Simulation summary

With r2SCAN+rVV10, we obtain for Na3La2HoSe6 (C2/m) a formation energy of -2.00 eV/atom. With DFT-r2SCAN, we obtain for BeCs$_{2}$F$_{4}$ (Pnma) an electron mass (along b) of 0.45 m_e, an electron mass (along c) of 0.46 m_e and an electron mass (along a) of 0.49 m_e. Calculations on C$_{3}$H$_{3}$BrN$_{2}$ (P2$_{1}$/c) with r2SCAN+rVV10 yield an electron density of states mass of 4.0 m_e, an effective density of conduction states at 300 K of 2e+20 per cm³, a distance to the next conduction band of 0.03 eV, a hole mass of 11 m_e, a hole density of states mass of 12 m_e and an effective density of valence states at 300 K of 1.1e+21 per cm³. With DFT-r2SCAN, we obtain for huntite-type NdGa$_{3}$B$_{4}$O$_{12}$ a shear modulus of 64.8 GPa, a Young's modulus of 175 GPa, a Poisson ratio of 0.35, a density of 4.99 g/cm³, a hydrostatic bulk modulus of 183 GPa and a universal anisotropy index of 0.82. Calculations on AuPd$_{3}$Te$_{6}$ (R3) with r2SCAN+rVV10 yield a mean Bader basin volume (Pd) of 18.6 Å³, a mean Bader basin volume (Au) of 22.6 Å³ and a mean Bader basin volume (Te) of 29.1 Å³. Calculations on Mo2P4O15 (P21/c) with r2SCAN+U yield a log moment slope with log volume of 0.13 and a hydrostatic bulk modulus of 65.4 GPa. Calculations on PdCuAu5 (Cmmm) with DFT-r2SCAN yield a mean Bader basin volume (Pd) of 16.2 Å³, a mean Bader basin volume (Cu) of 12.5 Å³ and a mean Bader basin volume (Au) of 19.1 Å³. With DFT-r2SCAN, we obtain for InPtRhLa (P$\bar{3}$m1) an electrons per atom (filled shells, Pt 5d) of 9.0, a band centre from the Fermi level (filled shells, Pt 5d) of -3.08 eV, an electrons per atom (filled shells, In 5s) of 1.2, a band centre from the Fermi level (filled shells, In 5s) of -6.09 eV, an electrons per atom (filled shells, In 5p) of 2.0 and a band centre from the Fermi level (filled shells, In 5p) of -3.07 eV. With DFT-r2SCAN, we obtain for Ga$_{2}$In$_{6}$Mg$_{3}$ (I4/mmm) a states at the Fermi level per eV per atom of its element (In 5s) of 0.080, a states at the Fermi level per eV per atom of its element (In 5p) of 0.29, a states at the Fermi level per eV per atom of its element (Ga 4s) of 0.053 and a states at the Fermi level per eV per atom of its element (Ga 4p) of 0.36. With r2SCAN+rVV10, we obtain for SrXe$_{3}$F$_{18}$P$_{2}$ (C2/m) a mean Bader basin volume (Sr) of 15.6 Å³, a mean Bader basin volume (P) of 2.2 Å³, a mean Bader basin volume (Xe) of 32.0 Å³ and a mean Bader basin volume (F) of 14.3 Å³. Calculations on EuAu2Ge2 (I4/mmm) with DFT-r2SCAN yield a nearest neighbours (Ge–Ge) of 2.46 Å, a nearest neighbours (Au–Ge) of 2.62 Å and a nearest neighbours (Eu–Ge) of 3.40 Å. Calculations on ScYGeO$_{5}$ (C2/c) with DFT-r2SCAN yield an electrons per atom (filled shells, Y 4d) of 1.1, a band centre from the valence band top (filled shells, Y 4d) of -2.64 eV, an electrons per atom (filled shells, Sc 3d) of 1.2, a band centre from the valence band top (filled shells, Sc 3d) of -2.46 eV, an electrons per atom (filled shells, Ge 4s) of 0.5 and a band centre from the valence band top (filled shells, Ge 4s) of -6.89 eV.